DFT results

2H-MoSe2 (P63/mmc) with Re on 12.5% of the Mo sites (2.0×10²¹ cm⁻³), bulk layered crystal, periodic array of neutral dopants, at the undoped r2SCAN+rVV10 lattice, no spin-orbit coupling
functional: LAK on r2SCAN+rVV10 geometries
remark: not checked against measurements
mean energy of the majority-spin Re d level in the conduction band (above the valence band edge): 1.11 eV
bottom of the majority-spin Re d level in the conduction band (above the valence band edge): 0.630 eV
top of the majority-spin Re d level in the conduction band (above the valence band edge): 1.34 eV
filling of the majority-spin Re d level in the conduction band: 44 %
share on Re of the majority-spin Re d level in the conduction band: 32 %